Simulation summary

Crystal  Space group  Case  Theory  Specific surface energy [J m⁻²]
Be3ZnPo4  P3m1  (11-20) surface  r²SCAN+rVV10  0.36